Simulation summary

Crystal  Case  Method  Remark  Result
Cu substituting for one Co atom at a depth of 4.3 Å in Co/Si-terminated CoSi(100)  -  RPBE on rescaled rev-vdW-DF2 geometries  the same calculation in rev-vdW-DF2 missed its lab check on pure metals; the clean slab may be magnetic  Cu-on-Co substitutional formation energy E_form with chemical potentials from the elemental solids (Co ferromagnetic) 1.22 eV
Ag in place of one Si atom 2.7 Å below the Si-terminated IrSi(011) surface  axes b < a < c  BEEF-vdW on rescaled rev-vdW-DF2 geometries  the same calculation in rev-vdW-DF2 missed its lab check on pure metals  substitution energy E_sub (Ag on the Si site, elemental solid reference states) 3.59 eV
Sc in place of one Mo atom 1.1 Å below the Si-terminated tetragonal MoSi2(112) surface  -  BEEF-vdW on rescaled rev-vdW-DF2 geometries  the same calculation in rev-vdW-DF2 missed its lab check on pure metals  substitution energy E_sub (Sc on the Mo site, elemental solid reference states) 0.56 eV; energy of the impurity at this site relative to the same kind of site 5.0 Å deep (negative means more stable here) -0.90 eV
single As-for-Mo substitution in the uppermost atomic plane of Mo(111)  -  r2SCAN+rVV10 on rescaled rev-vdW-DF2 geometries  the same calculation in rev-vdW-DF2 missed its lab check on pure metals  As-on-Mo defect formation energy E_f (chemical potentials: gas-phase AsH3 − 3/2 H2 for As, elemental solid for Mo) -3.03 eV; energy of the impurity at this site relative to the same kind of site 5.2 Å deep (negative means more stable here) -3.08 eV